Computed values

1. monoclinic YPr2Na3O6 (131) (space group C2/m, monoclinic): r2SCAN+rVV10 (remark: 4f levels left out) semilocal electron affinity χ = E_vac − EC 0.19 eV, depth of the valence band maximum below the vacuum level in semilocal DFT 4.76 eV
2. tetragonal GaKSe2 (space group I4/mcm, tetragonal): r2SCAN+rVV10 ΔHf -1.11 eV atom⁻¹
3. monoclinic Ta2CoTe6 (space group C2/m, monoclinic): r2SCAN+rVV10 ρ 8.05 g/cm3, cohesion energy 4.33 eV atom⁻¹, DOS at the Fermi level 0.211 per eV per atom
4. orthorhombic ZrHfO2S2 (space group Pmma, orthorhombic): hybrid DFT (HSE06) atomic volume 13.5 Å^3/atom